TiAgPS₅ [P1̄, #2] by r2SCAN+rVV10 -> electron mass 2° off the a-axis 0.98 m_0, effective electron mass at 12° to the b* axis 4.9 m_0
GaHo₃O₆ [Cmc2₁, #36] by r2SCAN -> c-axis electron effective mass 0.43 m_0, electron effective mass m_e* along the a direction 0.46 m_0, electron effective mass along b 0.47 m_0
KTlSn2Br6 [R3] by r2SCAN+rVV10 -> electron eff. mass (ab plane) 1.1 m_0, c-axis electron effective mass 1.9 m_0
TlCeP2S7 [P21/c] by r2SCAN+rVV10 -> c-axis electron effective mass 48 m_0
Cu₂La₂O₂TeS [P4mm, #99] by r2SCAN -> electron eff. mass (ab plane) 0.45 m_0, c-axis electron effective mass 3.7 m_0
RuMgLa₂O₆ [R3̄, #148] by r2SCAN -> electron eff. mass (ab plane) 4.6 m_0, c-axis electron effective mass 2.8 m_0
Gd2Ge2O7 [C2/m] by r2SCAN -> m_e* (28° from [001]) 0.43 m_0, electron effective mass along b 0.52 m_0, effective mass of electrons at an angle of 28° to the normal of the (100) plane 0.55 m_0
monocelsian (Al₂BaSi₂O₈) by r2SCAN -> effective mass of electrons at an angle of 19° to the normal of the (100) plane 0.45 m_0, m_e* (19° from [001]) 0.49 m_0, electron effective mass along b 0.50 m_0
InAl3N4 [Cm] by r2SCAN -> effective mass of electrons at an angle of 20° to the normal of the (100) plane 0.25 m_0, m_e* (20° from [001]) 0.27 m_0, electron effective mass along b 0.28 m_0
RuMg₂Ag₃O₆ [C2/m, #12] by r2SCAN -> effective electron mass along c* 1.8 m_0, electron effective mass m_e* along the a direction 2.3 m_0, electron effective mass along b 2.9 m_0
RhCs₂Cl₄F₂ [C2/m, #12] by r2SCAN+rVV10 -> m_e* (6° from [001]) 10 m_0, effective mass of electrons at an angle of 6° to the normal of the (100) plane 15 m_0, electron effective mass along b 20 m_0
Al₃CuP₂Se₂ [P4̄m2, #115] by r2SCAN -> electron eff. mass (ab plane) 0.31 m_0, c-axis electron effective mass 6.4 m_0
RbGaSe₂O₈ [P3̄, #147] by r2SCAN -> electron eff. mass (ab plane) 0.54 m_0, c-axis electron effective mass 0.78 m_0
SnCaF₆ [R3̄, #148] by r2SCAN -> electron eff. mass (ab plane) 0.77 m_0, c-axis electron effective mass 0.75 m_0
Pt₂RbSe₃ [R3̄m, #166] by r2SCAN+rVV10 -> electron eff. mass (ab plane) 0.33 m_0, c-axis electron effective mass 0.66 m_0
vistepite (SnMn₄H₂Si₄B₂O₁₈) by r2SCAN+U -> conduction-band effective mass at 13° from the normal to the (001) plane 0.52 m_0, electron effective mass at 13° from the b axis 0.53 m_0, electron mass 14° off the a-axis 0.56 m_0
BiDyTl₂Se₄ [P2/m, #10] by r2SCAN+rVV10 -> electron effective mass at 3° from [101] 0.15 m_0, electron effective mass along b 0.20 m_0, electron effective mass at 9° from [101̄] 0.82 m_0
ErTl₃I₆ [C2, #5] by r2SCAN+rVV10 -> electron effective mass along b 0.53 m_0, electron mass 12° off the a-axis 0.60 m_0, conduction-band effective mass at 12° from the normal to the (001) plane 0.70 m_0
Os₂Mg₄NaH₁₃ [P6₃/mmc, #194] by r2SCAN -> electron eff. mass (ab plane) 0.94 m_0, c-axis electron effective mass 0.96 m_0
VZnSi₂O₆ [C2/c, #15] by r2SCAN+U -> conduction-band effective mass at 15° from the normal to the (001) plane 0.45 m_0, electron effective mass along b 0.52 m_0, electron mass 15° off the a-axis 0.56 m_0
BaLaCuTe2Se [Cmcm] by r2SCAN+rVV10 -> electron effective mass m_e* along the a direction 0.35 m_0, electron effective mass along b 0.64 m_0, c-axis electron effective mass 0.86 m_0
Pd₂LiO₄ [Imma, #74] by r2SCAN -> electron effective mass m_e* along the a direction 0.85 m_0, c-axis electron effective mass 0.92 m_0, electron effective mass along b 1.1 m_0
C7H10AgN3O3 [P-1] by r2SCAN+rVV10 -> m_e* (3° from [001]) 2.6 m_0, electron effective mass at 22° from [110] 12 m_0, electron effective mass at 21° from [11̄0] 35 m_0
InCuNaCl₆ [C2, #5] by r2SCAN+rVV10 -> electron effective mass along b 5.8 m_0
Lu₄Ba₃O₉ [R32, #155] by r2SCAN -> electron eff. mass (ab plane) 1.9 m_0, c-axis electron effective mass 0.93 m_0
Y₄BaSi₅O₁₇ [P2₁/m, #11] by r2SCAN -> electron effective mass at 6° from [101] 0.50 m_0, electron effective mass along b 0.51 m_0, electron effective mass at 7° from [101̄] 0.53 m_0
AlLi₃SiO₅ [Pna2₁, #33] by r2SCAN -> c-axis electron effective mass 0.51 m_0, electron effective mass m_e* along the a direction 0.54 m_0, electron effective mass along b 0.59 m_0
CsCoScSe3 [Cmcm] by r2SCAN+rVV10 -> c-axis electron effective mass 1.1 m_0, electron effective mass m_e* along the a direction 2.0 m_0
UAc₂Rb₃Se₆ [C2/m, #12] by r2SCAN+rVV10 -> electron effective mass along b 0.47 m_0, electron mass 8° off the a-axis 0.50 m_0, conduction-band effective mass at 8° from the normal to the (001) plane 0.65 m_0
Co₂Tl₂KF₇ [C2, #5] by r2SCAN+U -> c-axis electron effective mass 0.70 m_0, electron effective mass along b 0.79 m_0, electron effective mass m* parallel to the reciprocal axis a* 42 m_0
C₆H₂₈As₄N₂O₂₀Zn₄ [P1̄, #2] by r2SCAN+rVV10 -> electron mass 11° off the a-axis 0.43 m_0, electron effective mass at 4° from the b axis 0.51 m_0, effective electron mass along c* 3.5 m_0
CdBF₅ [C2/c, #15] by r2SCAN -> c-axis electron effective mass 0.56 m_0, electron effective mass m* parallel to the reciprocal axis a* 0.70 m_0, electron effective mass along b 0.84 m_0